ilmenite LN, under uniaxial strain of +2.25% in the [1-100] direction, other dimensions fixed; mBEEF (remark: doubtful); electron band mass: 2.32 m_0
perovskite potassium tantalum oxide; r2SCAN+SOC; electron band mass: 0.41 m_0 [expt.: electron mass = 0.8 m_e (perovskite, density-of-states, Seebeck coefficient)]
Li2BeSnSe4 (space group I-4, #82), under 1 GPa; DFT-r2SCAN (remark: doubtful); electron band mass: 0.74 m_0
Bi6O8S (space group R-3, #148); DFT-PBEsol; electron band mass: 0.40 m_0